ordered PtGe0.5Si0.5 in P2_1/m was studied in DFT-PBEsol, where its shear modulus G equals 68 GPa and its E equals 180 GPa.
Within DFT-r2SCAN, Ti6TlB11 in R3m is found to have a formation energy per atom of -1.00 eV atom⁻¹.
SmRu2P2 in I4/mmm was studied in DFT-r2SCAN, where its shear modulus G equals 101 GPa and its E equals 249 GPa.
Within DFT-r2SCAN, the (11-20) surface plane of AcWN3 in R3m is found to have an ionisation energy of 5.03 eV.
Within DFT-r2SCAN, Al4RhF15 in R-3 is found to have a total magnetic moment per atom of 0.00 μ_B/atom.
AlVO3 in R-3 was studied in DFT-HSE06, where its formation energy per atom equals -2.94 eV atom⁻¹.
Sc8Mg4Hf4As15Te in P4mm was studied in DFT-r2SCAN, where its theoretical E_gap equals 0.00 eV.
Rb4Hf3Te8 in R-3m was studied in r2SCAN+rVV10, where its ρ_calc equals 6.01 g cm⁻³, its signed distance to the hull of all other phases (positive above) equals 86 meV per atom and its cohesive energy equals 3.95 eV atom⁻¹.
Within DFT-r2SCAN, the (10-11) surface plane of CoTe in P6_3/mmc is found to have an E_surf of 0.47 J/m².
The (001) surface plane of InAsTe3 in P2_1/m was studied in r2SCAN+rVV10, where its electron work function equals 5.27 eV.
Ba3SnSi2O8 in P-3m1 was studied in DFT-r2SCAN, where its formation energy per atom equals -2.87 eV atom⁻¹.
Sc2O2Se in P21/m was studied in DFT-HSE06, where its total magnetic moment per atom equals 0.00 μ_B/atom.